Simulation summary

* CuGePS in R3m: DFT (r2SCAN) net spin moment 0.00 Bohr magnetons per atom
* CdAg2SiSe3S in Cm: ensemble Monte Carlo (on r2SCAN's valleys corrected by HSE06) electron drift velocity reduction from E_peak to 2E_peak 29 %, electron v_d,max 1.68 10⁷ cm/s, electric field to reach 90% of the maximum electron drift velocity 25 kV/cm, MC-simulated electron mobility μ_n along the applied field 680 cm² V⁻¹ s⁻¹, field E_peak of maximum electron drift velocity 34 kV/cm, mean electron energy ⟨E⟩ (F = 100 kV/cm) 0.830 eV
* BeZnTe2 in P-4m2: r2SCAN+rVV10 bulk modulus K 57 GPa
* Ga3Pb3SbSi2O14 in P321: G₀W₀@r2SCAN (with r2SCAN's spin-orbit coupling added) calculated E_g^dir (G0W0+SOC) 4.94 eV, calculated difference between the direct and fundamental band gaps (G0W0+SOC) 0.23 eV
* YLi5S4 in P2/m: hybrid DFT (HSE06) calculated direct band gap 3.48 eV
* tetradymite-type Bi2Te2Se, temperature: 300: HSE06+D3 HSE06 lattice thermal conductivity κ_lat in the c direction at 300 K from the phonon Boltzmann equation 1.43 W/m·K; vs expt.: thermal conductivity 0.013 W/(cm K) (300 K, lattice part, n-type)
* InNi4Sc in F-43m: DFT (r2SCAN) minimum over directions of the r2SCAN phonon-limited resistivity ρ at 300 K 23.46 μΩ-cm
* Nd4SbTe3 in Cmmm: r2SCAN+rVV10 modulus of elasticity in shear 29 GPa, Young's modulus 76 GPa
* AcN in P63mc, (11-20) surface: r2SCAN+rVV10 ionization energy 1.86 eV
* CsEr3Se5 in Pnma: HSEsol (remark: 4f levels left out) calculated direct band gap 2.15 eV, calculated band gap in the presence of spin-orbit coupling 2.02 eV
* TaHf2Ge2 in P4/mbm, (201) surface: DFT (r2SCAN) surface energy γ 2.04 J/m2
* VZr5Sb2 in I4/mcm: DFT (r2SCAN) modulus of elasticity in shear 52 GPa, Young's modulus 135 GPa
* RuMo5Nb6 in Immm: DFT (r2SCAN) ρ_ph(300 K) along the best-conducting direction (r2SCAN, SOC-corrected where applicable) 6.76 μΩ-cm
* ZnCu2SiS4 in Pmn21: hybrid DFT (HSE06) calculated E_g 2.67 eV; vs expt.: band gap 3.25 eV (orthorhombic, wurtzite-derived)
* MgCdSn2P4 in I-4, (105) surface: r2SCAN+rVV10 (remark: may be polar) surface energy γ 1.02 J/m2
* GdNaSe2 in R-3m: DFT (r2SCAN) modulus of elasticity in shear 27 GPa, Young's modulus 66 GPa